Calculations on TiCl4 adsorbate on a bare α-Al2O3(1-102) slab (coverage 0.82 per nm², intact) with r2SCAN+rVV10 yield a closest bonding distance of adsorbate Cl to surface Al of 2.26 Å, a closest bonding distance of adsorbate Ti to surface O of 1.93 Å and a largest adsorption-induced change in Ti-Cl bond length of 0.333 Å.
With rev-vdW-DF2, we obtain for Cl2 on unpassivated, bare Al(111) (coverage 0.91 per nm², reacted: split into 2 × Cl (on Al), 1 Cl-Cl bond opened) a closest bonding distance of adsorbate Cl to surface Al of 2.19 Å.